crystal & symmetry & theory & net magnetic moment μ [μ_B/atom] \\
\hline
AgHf2(PO4)3 & R-3c & DFT (r2SCAN) & 0.00 \\
orthorhombic Pt₂Ir & Cmcm & DFT (r2SCAN) & 0.00 \\
perovskite GaGdO₃ & - & PBE0 & 0.00 \\
orthorhombic GaPtCa & Pnma & DFT (r2SCAN) & 0.00 \\
rhombohedral Zn₂Y₂Te & R-3m & DFT (r2SCAN) & 0.00 \\
monoclinic In₂CdCu₂Se₅ & Cm & DFT (r2SCAN) & 0.00 \\
tetragonal CdBaSbF & P4/nmm & r2SCAN+rVV10 & 0.00 \\
orthorhombic Zn₂SrO₃ & Immm & DFT (r2SCAN) & 0.00 \\
cubic Ga₂Ti₆H & Fm-3m & DFT (r2SCAN) & 0.00 \\
tetragonal GaTa & P4/mmm & DFT (r2SCAN) & 0.00 \\
orthorhombic In₃Mg₅ & Fmmm & DFT (r2SCAN) & 0.00 \\
hexagonal SnHf₂ & P6₃/mmc & DFT (r2SCAN) & 0.00 \\